| formula | system | theory | remark | in-plane lattice constant held at the single-layer value [Å] | potential step ΔV (upper minus lower vacuum) [mV] | 2D electric polarization along the upward surface normal [pC/m] |
|---|---|---|---|---|---|---|
| 4-layer GaS slab in the AbbA/BccB/CbbC/BaaB stacking order | stacking listed bottom to top, anions in uppercase | optB86b-vdW | not checked against measurements | 3.592 | -30.4 | -0.269 |